DFT results

At the r2SCAN level, NiHg in #221 shows a λ⟨ω²⟩ of 35.5 meV² and an Allen-Dynes logarithmic average frequency ω_ln calculated with the r2SCAN functional of 8.1 meV.